Calculated properties

Calculations on the reaction O-H* + MoCl5 → O-MoCl4* + HCl on amorphous SiO2 with 4.1 OH per nm² (1.45 nm² cell, gas at 10 Pa) with transition-state theory on r2SCAN+rVV10 (remark: not checked against measurements; one patch of a glass that a learned potential made; the slab has a lower form) yield an Ea for desorption of the gaseous product (Arrhenius, 250 °C) of 0.25 eV, a base-10 logarithm of the Arrhenius A factor for release of the gaseous product from the surface, in s⁻¹, at 250 °C of 14.5 and a log10 of the rate coefficient for desorption of the gaseous product in s⁻¹ at 250 °C of 12.1.